We ran r2SCAN on the La-Ag-In compound La2Ag4In5 (Immm, orthorhombic) and found that its Im ε_inter at ħω = 3 eV is 13 and its Im ε_inter at ħω = 5 eV is 5.6.

We ran r2SCAN on the La-Rh-Pt-Zn compound La2RhPt3Zn4 (P-4m2, tetragonal) and found that its Im ε_inter at ħω = 0.5 eV is 51, its Im ε_inter at ħω = 0.75 eV is 42, its Im ε_inter at ħω = 1 eV is 43, its Im ε_inter at ħω = 1.25 eV is 28, its Im ε_inter at ħω = 1.5 eV is 23 and its Im ε_inter at ħω = 2 eV is 16.

When rock-salt titanium monocarbide is calculated with r2SCAN, the Im ε_inter at ħω = 0.5 eV is 31, the Im ε_inter at ħω = 0.75 eV is 32, the Im ε_inter at ħω = 1 eV is 26, the Im ε_inter at ħω = 1.25 eV is 21, the Im ε_inter at ħω = 1.5 eV is 19 and the Im ε_inter at ħω = 2 eV is 17.

We ran r2SCAN on the molybdenum cobalt boride MoCoB3 (Cmcm, orthorhombic) and found that its Im ε_inter at ħω = 0.5 eV is 58, its Im ε_inter at ħω = 0.75 eV is 44, its Im ε_inter at ħω = 1 eV is 47, its Im ε_inter at ħω = 1.25 eV is 49, its Im ε_inter at ħω = 1.5 eV is 40 and its Im ε_inter at ħω = 2 eV is 27.

We ran r2SCAN on the Ta-Fe-Ru compound Ta5FeRu4 (P4/mmm, tetragonal) and found that its Im ε_inter at ħω = 0.5 eV is 73, its Im ε_inter at ħω = 0.75 eV is 60, its Im ε_inter at ħω = 1 eV is 38, its Im ε_inter at ħω = 1.25 eV is 31, its Im ε_inter at ħω = 1.5 eV is 26 and its Im ε_inter at ħω = 2 eV is 22.

We ran r2SCAN on the Ba-Pt-Zn compound Ba3Pt4Zn7 (C2/m, monoclinic) and found that its Im ε_inter at ħω = 3 eV is 7.7 and its Im ε_inter at ħω = 5 eV is 4.4.

We ran r2SCAN on the calcium scandium selenide Ca3ScSe4 (P4/mmm, tetragonal) and found that its Im ε_inter at ħω = 3 eV is 0.27 and its Im ε_inter at ħω = 5 eV is 7.2.

When the barium manganese scandium oxide Ba2MnScO6 (Fm-3m, cubic) is calculated with r2SCAN+U, the Im ε_inter at ħω = 0.5 eV is 3.1, the Im ε_inter at ħω = 0.75 eV is 1.4, the Im ε_inter at ħω = 1 eV is 0.35, the Im ε_inter at ħω = 1.25 eV is 0.14, the Im ε_inter at ħω = 1.5 eV is 0.18 and the Im ε_inter at ħω = 2 eV is 0.31.

We ran r2SCAN on the calcium gold zinc phosphide Ca3Au2Zn2P4 (P-3m1, trigonal) and found that its Im ε_inter at ħω = 0.5 eV is 13, its Im ε_inter at ħω = 0.75 eV is 5.0, its Im ε_inter at ħω = 1 eV is 3.6, its Im ε_inter at ħω = 1.25 eV is 3.1, its Im ε_inter at ħω = 1.5 eV is 2.7 and its Im ε_inter at ħω = 2 eV is 4.4.

When the yttrium gold telluride Y5AuTe4 (I4/m, tetragonal) is calculated with r2SCAN+rVV10, the Im ε_inter at ħω = 0.5 eV is 44, the Im ε_inter at ħω = 0.75 eV is 34, the Im ε_inter at ħω = 1 eV is 22, the Im ε_inter at ħω = 1.25 eV is 18, the Im ε_inter at ħω = 1.5 eV is 11 and the Im ε_inter at ħω = 2 eV is 8.0.

When the Pd-Cu-Sn compound Pd5Cu2Sn (I4/mmm, tetragonal) is calculated with r2SCAN, the Im ε_inter at ħω = 0.5 eV is 66, the Im ε_inter at ħω = 0.75 eV is 66, the Im ε_inter at ħω = 1 eV is 56, the Im ε_inter at ħω = 1.25 eV is 36, the Im ε_inter at ħω = 1.5 eV is 28 and the Im ε_inter at ħω = 2 eV is 17.

When ordered Hf0.5Zr0.375Ti0.125 (Pmm2, orthorhombic) is calculated with r2SCAN, the Im ε_inter at ħω = 0.5 eV is 63, the Im ε_inter at ħω = 0.75 eV is 47, the Im ε_inter at ħω = 1 eV is 40, the Im ε_inter at ħω = 1.25 eV is 33, the Im ε_inter at ħω = 1.5 eV is 31 and the Im ε_inter at ħω = 2 eV is 28.

We ran r2SCAN on NiRh4Al5 (P4/mmm) and found that its Im ε_inter at ħω = 0.5 eV is 28, its Im ε_inter at ħω = 0.75 eV is 42, its Im ε_inter at ħω = 1 eV is 27, its Im ε_inter at ħω = 1.25 eV is 21, its Im ε_inter at ħω = 1.5 eV is 18 and its Im ε_inter at ħω = 2 eV is 13.

When dhcp iron(I) hydride is calculated with r2SCAN, the Im ε_inter at ħω = 0.5 eV is 28, the Im ε_inter at ħω = 0.75 eV is 27, the Im ε_inter at ħω = 1 eV is 23, the Im ε_inter at ħω = 1.25 eV is 22, the Im ε_inter at ħω = 1.5 eV is 21 and the Im ε_inter at ħω = 2 eV is 17.

We ran r2SCAN on the Ni-Cu-In compound Ni3Cu3In2 (Pmmm, orthorhombic) and found that its Im ε_inter at ħω = 0.5 eV is 85, its Im ε_inter at ħω = 0.75 eV is 43, its Im ε_inter at ħω = 1 eV is 32, its Im ε_inter at ħω = 1.25 eV is 25, its Im ε_inter at ħω = 1.5 eV is 18 and its Im ε_inter at ħω = 2 eV is 15.

We ran r2SCAN on the Hf-Zn-Al compound HfZnAl4 (Cmmm, orthorhombic) and found that its Im ε_inter at ħω = 0.5 eV is 54, its Im ε_inter at ħω = 0.75 eV is 50, its Im ε_inter at ħω = 1 eV is 40, its Im ε_inter at ħω = 1.25 eV is 39, its Im ε_inter at ħω = 1.5 eV is 46 and its Im ε_inter at ħω = 2 eV is 42.

When the Mg-Ir-Ga compound MgIrGa4 (Pmma, orthorhombic) is calculated with r2SCAN, the Im ε_inter at ħω = 0.5 eV is 30, the Im ε_inter at ħω = 0.75 eV is 24, the Im ε_inter at ħω = 1 eV is 16, the Im ε_inter at ħω = 1.25 eV is 22, the Im ε_inter at ħω = 1.5 eV is 26 and the Im ε_inter at ħω = 2 eV is 31.

We ran r2SCAN on Nb4GaC2Sb (P-6m2, hexagonal) and found that its Im ε_inter at ħω = 0.5 eV is 43, its Im ε_inter at ħω = 0.75 eV is 41, its Im ε_inter at ħω = 1 eV is 47, its Im ε_inter at ħω = 1.25 eV is 33, its Im ε_inter at ħω = 1.5 eV is 28 and its Im ε_inter at ħω = 2 eV is 23.

We ran r2SCAN on BaPd4Bi2 (I4/mcm) and found that its Im ε_inter at ħω = 0.5 eV is 38, its Im ε_inter at ħω = 0.75 eV is 27, its Im ε_inter at ħω = 1 eV is 15, its Im ε_inter at ħω = 1.25 eV is 13, its Im ε_inter at ħω = 1.5 eV is 13 and its Im ε_inter at ħω = 2 eV is 11.

We ran r2SCAN on Cu2AsS4 (I-42m, tetragonal) and found that its Im ε_inter at ħω = 0.5 eV is 14, its Im ε_inter at ħω = 0.75 eV is 4.9, its Im ε_inter at ħω = 1 eV is 3.7, its Im ε_inter at ħω = 1.25 eV is 1.7, its Im ε_inter at ħω = 1.5 eV is 1.1 and its Im ε_inter at ħω = 2 eV is 5.6.

We ran r2SCAN+rVV10 on CuSbAsTe (R-3m, rhombohedral) and found that its Im ε_inter at ħω = 0.5 eV is 30, its Im ε_inter at ħω = 0.75 eV is 25, its Im ε_inter at ħω = 1 eV is 18, its Im ε_inter at ħω = 1.25 eV is 8.4, its Im ε_inter at ħω = 1.5 eV is 9.2 and its Im ε_inter at ħω = 2 eV is 9.5.

When La2CuPN (P2_1/m, monoclinic) is calculated with r2SCAN, the Im ε_inter at ħω = 0.5 eV is 19, the Im ε_inter at ħω = 0.75 eV is 15, the Im ε_inter at ħω = 1 eV is 16, the Im ε_inter at ħω = 1.25 eV is 11, the Im ε_inter at ħω = 1.5 eV is 6.7 and the Im ε_inter at ħω = 2 eV is 7.2.

When Ba5Au2Zn5 (C2/m) is calculated with r2SCAN, the Im ε_inter at ħω = 0.5 eV is 74, the Im ε_inter at ħω = 0.75 eV is 51, the Im ε_inter at ħω = 1 eV is 30, the Im ε_inter at ħω = 1.25 eV is 21, the Im ε_inter at ħω = 1.5 eV is 15 and the Im ε_inter at ħω = 2 eV is 11.

We ran r2SCAN on the niobium indium boride Nb2InB (P6_3/mmc, hexagonal) and found that its Im ε_inter at ħω = 3 eV is 24 and its Im ε_inter at ħω = 5 eV is 15.